DFT results

In experiments on LiBiO3 (Pccn), the optical gap is 1.7 eV (diffuse reflectance). With HSE06@PBE, we obtain for lithium bismuthate (LiBiO3) (R-3) a theoretical energy gap of 2.45 eV.
With PBE0@PBE, we obtain for NaLi3Ta2Nb2O12 (Cm) (+3% biaxial strain in the (001) plane) a theoretical energy gap of 6.29 eV.
In experiments on unstrained Cd4SiS6 (monoclinic, Cc), the band gap is 2.75 eV. With DFT-PBE, we obtain for Cd4SiS6 (Cc) (under +5.4% shear between [010] and [100]) a theoretical energy gap of 1.46 eV.
Calculations on ordered Ge1.5Si1.5N4 (Pm) with hybrid DFT (HSE06) yield a theoretical energy gap of 5.01 eV.
Calculations on GeSiO4 (Cmmm) (+2% biaxial strain in the (001) plane) with PBEsol+D3(BJ) yield a theoretical energy gap of 2.62 eV.
With DFT-PBE, we obtain for VW2NbS8 (Pmm2) (uniaxially strained by -1% along [100]) a theoretical energy gap of 0.00 eV.
With hybrid DFT (HSE06), we obtain for Hf2ZrTiO8 (I-42m) a theoretical energy gap of 5.06 eV.
Calculations on ordered Hf0.25Ti0.75O2 (Cm) with DFT (LDA) yield a theoretical energy gap of 1.86 eV.